bixbyite Y$_{2}$O$_{3}$, Fe on the Y site, 6-fold O-coordinated Y site, mean distance 2.28 Å, total magnetic moment 3 μB for q = +2 and 4 μB for q = +1
functional: r2SCAN + one-dimensional multiphonon theory with HSE06 coupling
remark: a lower electronic state was found; the carrier changes its orbital on the way; the host also self-traps holes; such values missed their lab check badly, and real capture can be far faster
direct multiphonon capture cross-section at 300 K (hole capture at charge +1): 2e-20 cm²

diamond cubic Si, substitutional Sn dopant adjacent to a substitutional Te dopant, charge +1, spin 1/2, about C3v symmetry, nucleus: Si with 3 Si at 2.33 to 2.34 Å and 1 Te at 2.63 Å, with the most spin, mean of 3 alike
functional: r2SCAN on HSE06 geometries
remark: probably depends on the cell's size; the isotropic part lacks core polarization
isotropic ²⁹Si hyperfine coupling a: -20.3 MHz
axial ²⁹Si hyperfine coupling b (A∥ = a + 2b): -10.9 MHz

α-cristobalite SiO$_{2}$(101) slab with single (Q3) silanols at a coverage of 4.9 nm⁻², Co atom (in CHCoO2; bonded to 2 O and C, and to 2 O of the surface) of the adsorbed product of the step O-Co(C5H5)* + HCOOH → O-Co(O2CH)* + CpH (earlier: CoCp2 binds at O-H and loses Cp as CpH), 0.61 nm⁻² coverage
functional: PBEsol ΔSCF on r2SCAN+rVV10 geometries
remark: its lab check passed, but had no case like this; its calibration, in a metal, may not carry over; the product may have lower forms; less sure, as electrons probably drifted into a level that the hole pulls down; about the mean of a spin-split line; functionals disagree widely; less sure for a transition metal in a compound
core-level Co 2p3/2 binding energy (from the vacuum level of the adsorbate-free surface, calibrated to one measured line): 786.88 eV

bare amorphous InGaZnO4, etch step COF2(g) → COF (on 1 Ga and 1 O) + F (on 2 Zn), with the surface's O-Ga and In-O formed (COF2 breaking its C-F bond), 1.16 nm² cell
functional: r2SCAN+rVV10
remark: one patch of a glass that a learned potential made; the saddle covers only a later part of the step
zero-point correction to the transition-state energy (relative to the separated reactants): 0.06 eV

AlIr (Pm$\bar{3}$m), Ni diffusion via vacancies, substitutional on the Ir site, paired with V_Ir
functional: optB86b-vdW on r2SCAN geometries
remark: not checked against measurements; an upper bound; activation energies built on it missed their lab check
migration barrier (in all three dimensions): 4.15 eV
top of the highest hop in which the guest moves (above the lowest guest-vacancy pair): 2.40 eV

V_N near the Si$_{3}$N$_{4}$/GaN(1$\bar{1}$00) interface, in GaN, 6.3 Å from interface 2, bonded to 4 Ga atoms
functional: DFT-HSE06
remark: one site in one model; shallow levels aren't counted
stable charge with the Fermi level at the VBM of GaN: 1 e
stable charge with the Fermi level at the CBM of GaN: -1 e

wurtzite GaN, As on the N site adjacent to Fe on the Ga site, charge +1, spin 2, about C3v symmetry, nucleus: Ga with 4 N at 1.94 to 1.95 Å, 3.25 Å from the atom with the most spin, mean of 6 alike
functional: PBEsol on HSE06 geometries
remark: may be spin-contaminated
quadrupole coupling eQVzz/h of ⁶⁹Ga: -5.52 MHz
net spin on the atom (in its Voronoi cell): 0.014 electrons

hydroxylated monoclinic HfO2(001), with 7.6 bridging OH per nm², reaction O-Zr(C5H5)(NMe2)2* + H2O → O-Zr(C5H5)(NMe2)(OH)* + HNMe2 (co-reactant's ligand exchange; following O-H* + ZrCp(NMe2)3 → O-Zr(C5H5)(NMe2)2* + HNMe2; the grafted Zr is bonded to two O and one OH of the surface), 1.06 nm² cell
functional: r2SCAN+rVV10
remark: so low a frequency is only rough
lower bound on the transition state's imaginary frequency: 131 cm-1

surface reaction SiH$_{2}$Cl$_{2}$* → SiH$_{2}$Cl* + Cl* over CoSi(100) (Co/Si termination) at a Me-amd coverage of 3.2 per nm², 1.56 nm² cell, Me-amd: N,N'-dimethylacetamidinate
functional: optB88-vdW//rev-vdW-DF2
remark: the same calculation in rev-vdW-DF2 missed its lab check on clean surfaces' barriers; the layer has a lower arrangement that the search missed; it binds differently on the clean surface; the clean surface's cell may differ in width
energy of the transition state less that on the clean surface, both relative to the gas: 1.07 eV

Zn_1 on Ru(0001)
functional: transition-state theory on PBEsol with r2SCAN+rVV10's prefactor
remark: the same calculation in r2SCAN+rVV10 missed its lab check on barriers
rate per path of hopping in the easiest direction (25 °C): 4e+10 s⁻¹
rate per path of hopping in the easiest direction (100 °C): 8.6e+10 s⁻¹

tetragonal (P42/nmc) ZrO$_{2}$:Y,Cl with Y at a cation-site fraction of 6.25% and Cl at an anion-site fraction of 3.12%, σ = 0, single SQS configuration, Zr$_{30}$Y$_{2}$O$_{62}$Cl$_{2}$
functional: DFT (LDA)
remark: not checked against measurements
mean optical permittivity: 5.52

Si on As's site with added H near the interface of Al2O3 on As-terminated In0.5Ga0.5As(001), distance from interface 1 3.8 Å, within In$_{0.5}$Ga$_{0.5}$As, upper (001) face ending in As and adjoining Al$_{2}$O$_{3}$
functional: DFT-r2SCAN
remark: one site in one model; not checked against measurements
binding energy (positive if bound) relative to interstitial H 9.1 Å into the In0.5Ga0.5As (Fermi level at the VBM of In0.5Ga0.5As): 0.94 eV
binding energy (positive if bound) relative to interstitial H 9.1 Å into the In0.5Ga0.5As (Fermi level at mid-gap of In0.5Ga0.5As): 0.94 eV
binding energy (positive if bound) relative to interstitial H 9.1 Å into the In0.5Ga0.5As (Fermi level at the CBM of In0.5Ga0.5As): 0.94 eV

wurtzite AlN (P6$_{3}$mc), Be on the Al site adjacent to a H interstitial defect, charge -1, spin 1/2, about Cs symmetry, nucleus: Al with 4 N at 1.90 to 1.92 Å and 1 H at 1.94 Å, 1.94 Å from the atom with the most spin, mean of 2 alike
functional: PBEsol on HSE06 geometries
remark: this charge is never the stable one
quadrupole coupling eQVzz/h of ²⁷Al: 1.28 MHz
net spin on the atom (in its Voronoi cell): 0.010 electrons

non-crystalline Ga$_{2}$O$_{3}$, O atom (neighbours Ga at 1.85 Å (which has 4 O), Ga at 1.86 Å (4 O), Ga at 1.92 Å (5 O)), defect-free, melt-quenched sample 5, broadened by 1 eV, energy scale aligned to the experimental peak of ZnO
functional: r2SCAN with a full core hole
remark: not checked against measurements; a learned potential made the glass
peak cross-section of the O K-edge absorption (1st of 2 peaks): 1.32 Mb
peak cross-section of the O K-edge absorption (2nd of 2 peaks): 1.01 Mb

bare tetragonal SrTiO3(001), TiO2-ended, ordered monolayer of the alcohol C8H18O (R-OH → RO* + H*, R = octyl, H* on a surface anion), packing density 3.3 molecules/nm², 1 per supercell
functional: rev-vdW-DF2
remark: this kind of calculation missed its lab check; such changes were mostly too negative
change in work function on coating (the step in the vacuum level, with no band bending): -0.68 eV

hydroxylated m-ZrO$_{2}$(001) (7.5 μ-OH per nm²), band of the Si-O stretch of O bonded to Si and two Zr (mixed with the skeletal bend at Si bonded to three C and O; one mode per cell) at the reacting site after the step O-H* + SiMe3(NMe2) → O-SiMe3* + HNMe2, cell area 1.1 nm²
functional: DFT-PBEsol
remark: not checked against measurements; the product may have lower forms
infrared intensity (per cell, field normal to the surface): 200 km/mol